Calculated properties

r2SCAN with a full core hole run on amorphous InGaZnO4 of low density (5.24 g/cm³), O atom (neighbours Ga at 1.90 Å (which has 4 O), Ga at 1.96 Å (3 O), Ga at 1.99 Å (4 O); 2.03 Å from the defect) at an O vacancy (charge 0; the missing O was bonded to 2 Ga and 1 Zn; nearest metals Ga at 1.7 Å, Ga at 1.8 Å, Zn at 1.9 Å, Zn at 2.9 Å and Zn at 3.6 Å), 1 eV broadening, energy scale calibrated to ZnO's measured peak (remark: such values missed their lab check; a learned potential made the glass) finished: O K-edge absorption onset at a cross section of 0.25 Mb = 532.04 eV, intensity-weighted mean energy of the O K-edge absorption (528–548 eV) = 538.42 eV, photon energy hν of the single maximum in the O K-edge photoabsorption cross-section = 534.4 eV
r2SCAN+rVV10 run on amorphous Nb2O5, reaction Nb-O + H2O → Nb-OH + H-O of one molecule with one Nb-O bond, at one 2.05 Å bond picked as typical, with the attacked Nb bonded to 7 O, and the leaving O to 2 Nb at an angle of 110° to the bond (remark: not checked against measurements; a learned potential made the glass; other bonds change too; the search is unsure in glasses with a metal) finished: energy of the pre-reaction complex relative to the gas-phase molecule and the bare glass = -0.93 eV
r2SCAN-D4//ωB97X-D3(BJ) run on the gas-phase dissociative electron attachment e⁻ + AlMe3(NHMe2) → AlMe3⁻ + HNMe2 (remark: not checked against measurements) finished: 0 K thermochemical threshold energy = 1.13 eV
r²SCAN run on 3C-SiC (F-43m) with As on 1.56% of the C sites (7.6×10²⁰ cm⁻³), periodic array of neutral dopants, at the undoped r2SCAN lattice (remark: the same calculation in HSE06 missed its lab check) finished: SOC-induced change in the optical effective mass (undoped host, rigid-band approximation, same electron concentration) = 0.0 %
harmonic transition-state theory on optB88-vdW//rev-vdW-DF2 run on Ir(CH2CHCH2)3_ad → Ir(CH2CHCH2)2(CH2CCH2)_ad + H_ad on IrSi (011) (Si-terminated, axes b < a < c) (remark: the same calculation in rev-vdW-DF2 missed its lab check on barriers) finished: log10(kf/s⁻¹) at 200 °C = -0.1, log10(kf/s⁻¹) at 300 °C = 2.4, log10(kf/s⁻¹) at 400 °C = 4.1, log10 of the backward rate constant in site⁻¹ s⁻¹ at 300 °C and unit coverages = -5.0, reactive sticking coefficient at 300 °C (log10) = 0.0
HSE run on 4H-SiC, Co_Si center, 4H polytype, charge -2, spin 3/2, on the hexagonal site of Si, about C3v symmetry, nucleus: Si with 4 C at 1.82 to 1.91 Å, 3.07 Å from the atom with the most spin, mean of 3 alike (remark: the isotropic part lacks core polarization) finished: Si-29 contact hyperfine constant = -3.73 MHz, anisotropic ²⁹Si hyperfine constant b (A∥ = a + 2b) = -0.53 MHz
r2SCAN-D4//ωB97X-D3(BJ) run on TiI4 + N2H4 → Ti(NH2NH)I3 + HI (gas-phase protonolysis) (remark: the same calculation in ωB97M-V missed its lab check on transition metals' reaction enthalpies) finished: ΔHr(T = 298 K) = -7.5 kJ mol⁻¹
PBE0-D3(BJ)//ωB97X-D3(BJ) run on the gas-phase dissociation GeEt3Cl → GeEt3 + Cl (remark: not checked against measurements) finished: bond dissociation energy at 0 K = 4.48 eV
r2SCAN+rVV10//rev-vdW-DF2 run on elementary step TaBr5* + SiCl3* → TaBr4* + SiBrCl3* on Si-terminated TaSi2(10-12) (remark: this method puts whole depositions too far uphill) finished: ΔEr (each adsorbed species calculated separately) = 0.28 eV
r2SCAN+rVV10//rev-vdW-DF2 run on gaseous In2(C2H7N2)2(Me)4 in the saturated vapor over solid In2(C2H7N2)2(Me)4 (C2H7N2 has SMILES CN(C)[NH-]), molecular crystal (hypothetical), prototype: Ga analogue, space group: P-1, f.u. per primitive cell: 1 (remark: the same calculation in rev-vdW-DF2 missed its lab check on differences between like compounds; melting and decomposition are ignored; the real compound may be bridged, and far less volatile) finished: mole fraction at the temperature giving a vapor pressure of 1 Torr = 1
rev-vdW-DF2 run on bare anatase TiO2(101), ordered monolayer of the phosphonic acid C10H6F17O3P (R-PO(OH)2 → RPO3H* + H*, R = 1H,1H,2H,2H-perfluorodecyl, H* on a surface anion), 2.07 molecules per nm², 2 per cell (remark: not checked against measurements) finished: SAM formation energy per molecule vs the unfunctionalized surface and gas-phase precursor (negative if exothermic) = -2.67 eV, areal reaction energy ΔE/A (uncoated surface and gas as reference, ΔE < 0 favorable) = -5.5 eV/nm²
PBE0-D3(BJ) run on the gas-phase reaction Mn(iPr-amd)2 → Mn(iPr-amd) + iPr-amd, iPr-amd: N,N'-diisopropylacetamidinato (remark: not checked against measurements) finished: BDE_298 = 383.7 kJ mol⁻¹, reaction entropy at 298 K and 1 bar = 201 J/(mol K)
ωB97M-V without VV10//ωB97X-D3(BJ) run on gaseous Ir(hfac)(CO)2, name: dicarbonyl(hexafluoroacetylacetonato)iridium finished: permanent dipole moment = 0.44 D
r²SCAN run on a-InGaZnO (In:Ga:Zn = 4:2:3) with one O atom replaced by N, at an O site with original Ga–O bonds of 1.89 and 1.92 Å and In–O bonds of 2.29 and 2.30 Å (remark: a learned potential made the glass; not checked against measurements, and a related check on crystals missed; a single hole may be bound too weakly; one site in one model) finished: (+1/0) charge transition level below the CBM = 0.48 eV, (0/−1) charge transition level below the CBM = 0.60 eV, (+1/0) charge transition level above the VBM = 0.69 eV, (0/−1) charge transition level above the VBM = 0.57 eV
PBE0-D3(BJ)//ωB97X-D3(BJ) run on the gas-phase dissociative ionization e⁻ + RuFCl3 → RuFCl2⁺ + Cl + 2 e⁻ (remark: not checked against measurements; a ground state's spin is unsure) finished: 0 K thermochemical threshold energy = 12.12 eV
r2SCAN+rVV10 on rev-vdW-DF2 geometries run on Na/1H-TaS2 monolayer with one upper-face S monovacancy (one Na atom, no substrate) (remark: this method missed its lab check; noisy, as this method makes the sheet falsely magnetic; a site away from the opening is lower) finished: E_ads at the most favorable site, referenced to the isolated atom, positive for binding = 2.82 eV, ΔE at the most stable site, relative to an adatom on the defect-free sheet = 0.27 eV
transition-state theory on HSE06-D3(BJ)//r2SCAN+rVV10 run on amorphous SiO2 with a methylated surface, used as a model of SiOCH, having 2.8 Si-CH3 and 1.4 OH per square nanometer, reaction C-H* + RuO4 → C-(RuO4·H)* at a full inhibitor layer of octylphosphonic acid (bound by OctPO3H2 + OH* → PC8H18O3* + H2O; 0.7 per nm²), 1.45 nm² supercell, gas pressure 10 Pa (remark: not checked against measurements; an unconfirmed saddle; one patch of a glass that a learned potential made; the slab may have a lower form; with estimated vibrations) finished: log10[k(250 °C)/s⁻¹] for the adsorbed precursor state reacting = 1.5
HSE06-D3(BJ)//r2SCAN+rVV10 run on fluorinated wurtzite ZnO (10-10) surface with an F coverage of 11.9 nm⁻², ligand transfer F* + HI → I* + HF, which hands I to a top Zn atom (originally bonded to 4 F and 1 O), periodic surface cell, 1.34 nm² in area (remark: r2SCAN+rVV10 missed its lab check on barriers; the surface is metastable, as it has a lower form) finished: E(TS) − E(adsorbed state) = 0.10 eV, energy of the TS referenced to the separated reactants = -0.31 eV, reverse barrier from the adsorbed products = 0.81 eV, max_(i<j) (Ej − Ei) along the reaction path, including desorption = 0.11 eV
r²SCAN run on beta-Si3N4 [P63/m, No. 176], In interstitial migration, path: the lowest for long-range travel along one line, charge +1 (remark: not checked against measurements) finished: Em(ΔV/V0 = -1.5%, hydrostatic strain) = 0.047 eV, Em(ΔV/V0 = +1.5%, hydrostatic strain) = 0.047 eV, hopping barrier for (001) biaxial strain of -2% = 0.058 eV, hopping barrier for (001) biaxial strain of +2% = 0.037 eV, activation energy for migration with uniaxial stress along [100] giving -1% strain = 0.049 eV, activation energy for migration with uniaxial stress along [100] giving +1% strain = 0.045 eV
HSE06 on r2SCAN+rVV10 geometries run on 180° domain boundary on (10-10) in wurtzite Al0.583Y0.417N, IDB* (zigzag) domain wall, one random supercell of 216 sites, no configurational averaging (remark: not checked against measurements; the walls aren't all flat) finished: DW energy = 87 mJ/m², mean ΔEDW,mig (flat wall, single step) = 246 mJ/m²
rev-vdW-DF2 run on surface reaction AlHCl_ads → AlH_ads + Cl_ads on CoAl(110), Al/Co termination (remark: this method missed its lab check) finished: activation energy from the adsorbed reactant = 0.99 eV
r2SCAN+rVV10+SOC run on Nb on W's site in free-standing monolayer WS2 (2H) under 4% biaxial tension (remark: such values missed their lab check) finished: (0/−1) charge transition level above the VBM = 0.47 eV, (0/−1) charge transition level below the CBM = 0.51 eV, Fermi-level position of the 0/-1 charge-state transition, with the vacuum level as zero = -5.20 eV
ωB97X-D3(BJ) run on first-order saddle point on the gas-phase addition pathway from MoOF4 + N2H4 to Mo(NH2NH)(OH)F4, on the singlet surface finished: length of the breaking H–N bond = 1.33 Å, Mayer bond order for the H-N bond being cleaved = 0.37, distance between the Mo and N atoms of the bond being made = 2.15 Å, BO_Mayer(Mo–N) of the forming bond = 1.29, distance between the H and O atoms of the bond being made = 1.19 Å, BO_Mayer(H–O) of the forming bond = 0.53
r2SCAN molecular dynamics run on initially clean W(110) with 14.2 H atoms added per nm², recoil ejection of W from the surface, kick along the outward normal to the W atom, which has 10 W-W and 3 W-H bonds to the surface and lies 1.10 Å below the highest atom, 0.85 nm² cell at 0 K, one trajectory after a recoil of 11.39 eV finished: height of the W atom above its initial position at 170.9 fs = 3.50 Å, height of the W atom above its initial position at 227.29 fs = 4.00 Å, height of the W atom above its initial position at 296.69 fs = 4.50 Å